Simulation summary

GaIn2PSb2 (P3m1) | PW91 | atomic volume 31.3 A^3/atom
Se8VWZr2, 2D form | GGA-PBEsol (remark: doubtful: the average over energy may be far from the value at the Fermi level itself, and can even change the other way) | D(E) averaged from about 0.2 eV below to about 0.2 eV above E_F 0.598 states/eV per atom
GaN2Y (P-4m2), -1.5% uniaxial strain along [001] | PET-OMAD-S (machine-learned potential) | atomic volume 14.4 A^3/atom
Ge5SiSn2 (Pm), +4.5% uniaxial strain along [100], other dimensions held | GFN1-xTB (tight binding) | ΔE vs. the undeformed cell 15.24 meV per atom | uniaxial stress σ (positive in tension) 4.146 GPa
stannic oxide (P42/mnm), on the lattice of PbO2 | PET-OMAD-S (machine-learned potential) | bulk modulus B 69 GPa [experiment: unstrained SnO2 (rutile, P42/mnm): bulk modulus = 212.3 GPa]
ClPZr (P-4m2) | vdW-DF-cx | effective mass of electrons 0.22 m₀
platinum monosulfide, 2D form | rev-vdW-DF2 (remark: without LO-TO splitting) | top zone-centre optical mode 324 1/cm
molybdenum diselenide, 2D form | GGA-PBE | ionization potential (IP) 5.32 eV
CdSSeZn (R3m) | GGA-PBEsol | ΔH_f -0.65 eV atom⁻¹
BaO6SnSrZr (P42/mmc) | SevenNet-0+D3(BJ) (machine-learned potential) | ω_max(Γ) of the simulation cell 779.2 1/cm | total-energy difference E − E(ordered F-43m) -2.606 meV per atom
Ag3In3PbSb (Pm) | PET-MAD-S 1.6 (machine-learned potential) | VRH shear modulus G 12.73 GPa | VRH Young's modulus 35.45 GPa | Voigt-Reuss-Hill Poisson ratio ν_VRH 0.392 | polycrystalline longitudinal sound velocity 2.910 km s⁻¹ | transverse sound velocity v_t of the polycrystalline aggregate 1.225 km s⁻¹ | Debye temperature from elastic constants 142.2 K
Hf2IrO8Ta (Cmm2) | LDA (remark: doubtful) | effective mass of electrons 0.59 m₀
lutetium niobate (P2/c), on the lattice of InNbO4 | GGA-PBEsol (remark: without LO-TO splitting) | top zone-centre optical mode 811 1/cm
FeNiO2 (P3m1) | GGA-PBEsol | D(E) averaged from about 0.4 eV below to about 0.4 eV above E_F 0.830 states/eV per atom | electron spin polarization in an energy window around E_F -68.47 % | maximum site-projected spin moment 3.633 Bohr magnetons
O5TiW (Amm2), -3% biaxial strain in the (100) plane | GGA-PBE (remark: doubtful) | ΔE vs. the undeformed cell 39.86 meV per atom
IrRu5 (P-6m2), +1.6% uniaxial strain along [1-100] | LDA | ΔE vs. the undeformed cell 5.694 meV per atom | uniaxial stress σ (positive in tension) 8.542 GPa